{"compound": "RbTeO2F", "space_group": "P21/m", "method": "r2SCAN with independent particles and HSE06's gap, at long wavelengths", "long-wave birefringence by independent particles": 0.153, "long-wave refractive index by independent particles": 1.70}